| Compound | System | Theory | Remark | Forward reaction barrier from the adsorbed state [eV] | Apparent barrier referenced to separated reactants [eV] | E$_{a}$,rev (from adsorbed products) [eV] | Overall reaction barrier, maximum energy rise from any state to a subsequent state, including product desorption [eV] |
|---|---|---|---|---|---|---|---|
| α-cristobalite SiO2(101) with 4.9 single silanols per nm² | reaction O-Hf(NEtMe)3* + H2O2 → O-Hf(NEtMe)2(OOH)* + HNEtMe (co-reactant's ligand exchange; following O-H* + Hf(NEtMe)4 → O-Hf(NEtMe)3* + HNEtMe; the grafted Hf is bonded to one O and one OH of the surface), 1.63 nm² cell | ωB97M-V//r²SCAN+rVV10 | r2SCAN+rVV10 missed its lab check on barriers; a barrierless path may exist | 0.26 | -0.46 | 0.84 | 0.80 |